Within WC, Hf8Rh2AgAu (I4/mmm) is found to have an electronic density of states near the Fermi level (within about 0.4 eV) of 0.630 states/eV per atom.